Compound & Symmetry & Case & Theory & Remark & Result \\
\hline
P segregant at the Σ11 (113)[1$\bar{1}$0] STGB in fcc Ag & - & one solute per 0.70 nm² of boundary area & RPBE & only its sign in r2SCAN was checked against measurements & Rice-Wang change in work of separation per solute atom, solute at its most stable site on either fracture surface (negative if embrittling) -0.55 eV \\
TaB$_{2}$ & P6/mmm & ruthenium atom occupying a tantalum lattice site (RuTa) & optB86b-vdW on r2SCAN geometries & not checked against measurements & solution energy of Ru relative to bulk Ru and bulk Ta 1.90 eV \\
HfSiO$_{4}$ & I4$_{1}$/amd & titanium–phosphorus defect pair (TiHf–PSi), lowest formation energy configuration for each q & r2SCAN & not checked against measurements & transition level ε(0/+) measured from the VBM 3.05 eV; dε(+1/0)/dP, referenced to the VBM 32 meV/GPa; pressure coefficient of the (+1/0) transition level relative to the conduction band, as depth below the CBM -7 meV/GPa \\
amorphous Si$_{3}$N$_{4}$ surface terminated with 4.3 NH$_{2}$ and 4.3 NH per nm² & - & etch step (*N)3Si(NH2) + HCl(g) → (*N)3SiCl + NH3(g) (HCl replacing NH2), surface Si with pre-reaction bonds to N of 1.73, 1.73, 1.79 and 1.79 Å, of which the 1.73 Å one breaks, lateral cell area 1.16 nm² & rev-vdW-DF2//r2SCAN+rVV10 & r2SCAN+rVV10 missed its lab check on barriers; a higher saddle may lie on the way; its edge-sharing tetrahedra may be unusually reactive; one patch of a glass that a learned potential made; one site of one small amorphous model; the saddle covers only a later part of the step; the surface is metastable, as it has a lower form & transition state energy E$_{TS}$ referenced to the free reactants -0.17 eV \\
HfZrO4 & Pc & Ta on Hf's site next to a vacancy of Hf, polar orthorhombic phase, Hf and Zr in alternate (001) planes, charge -3 & r2SCAN & such values missed their lab check & initial-state O 1s core-level shift ΔE$_{B}$ with respect to the perfect crystal for the atom at 4.9 Å from the defect centre -0.38 eV \\
a-InZnO (In:Zn = 2:1) & - & In atom (neighbours O at 2.06, 2.09, 2.09, 2.09 and 2.28 Å; nearest metal In at 3.25 Å; 2.26 Å from the defect) at an O vacancy (charge +2; the missing O was bonded to 3 In and 1 Zn; nearest metals In at 2.3 Å, In at 2.3 Å, In at 2.6 Å, Zn at 2.7 Å and In at 3.3 Å) & HSE06 on r2SCAN geometries & such values missed their lab check, which had only other elements; a learned potential made the glass; includes a lasting rearrangement of the glass & nuclear quadrupole interaction constant C_Q(¹¹⁵In) -218 MHz; EFG asymmetry parameter η 0.22 \\
bare Cu(111) slab & - & N atom (bonded to C and W, and to Cu of the surface) of intact adsorbed W(NtBu)2(NMe2)2, adsorption density 0.67 nm⁻² & PBEsol ΔSCF on r2SCAN+rVV10 geometries & its lab check passed, but had no case like this & N 1s core-level binding energy relative to E$_{F}$ (calibrated against one experimental peak) 397.76 eV \\
a Si vacancy near the interface of pseudomorphic Si0.75Ge0.25 on Si(001) & - & 3.4 Å into the Si from interface 1 & r2SCAN & one site in one model; one charge is only metastable; a nearby site is lower; a lower state of another sort isn't counted; the same calculation in HSE06 missed its lab check & Fermi level position above the Si$_{0.75}$Ge$_{0.25}$ VBM where the stable charge state changes between +1 and 0 -0.16 eV \\
amorphous In-Ga-Zn-O (In:Ga:Zn = 1:4:1) & - & O atom (bonded to 2 Ga and 1 Zn; 3.21 Å from the defect) at interstitial H (charge +1; as a hydroxyl; nearest metals Ga at 2.3 Å, In at 2.8 Å, Ga at 3.0 Å, Zn at 3.1 Å and Ga at 3.2 Å) & HSE06 on r2SCAN geometries & such values missed their lab check; a learned potential made the glass; includes a lasting rearrangement of the glass & NQCC C_Q for ¹⁷O 6.15 MHz \\
Zn substituting for Si near the a-SiO$_{2}$/a-InGaZnO$_{4}$ interface & - & 1.0 Å deep in the a-SiO$_{2}$ layer measured from interface 1, bonded to 4 O & HISS & one site in one model; a metastable level in HSE06; not converged with the cell's size; the same calculation in HSE06 missed its lab check & 0/-1 trap level above the valence band edge of amorphous InGaZnO$_{4}$ 1.03 eV; -1/-2 trap level above the valence band edge of amorphous InGaZnO$_{4}$ 1.69 eV \\
reaction Ni(C$_{2}$H$_{5}$)Cl* + H* → NiCl* + C$_{2}$H$_{6}$* on Al-terminated Ni$_{2}$Al$_{3}$(10$\bar{1}$1) & - & - & RPBE//rev-vdW-DF2 & this method puts whole depositions too far uphill & energy change of the surface reaction, each species adsorbed on its own -0.21 eV \\
2H-WS$_{2}$ & - & yttrium atom occupying a tungsten lattice site (YW), using elemental reference phases for the atomic chemical potentials & HSE06 & a hybrid suits this metal reservoir poorly; not checked against measurements & E$_{f}$(q = -3, E$_{F}$ = E$_{VBM}$) 3.47 eV \\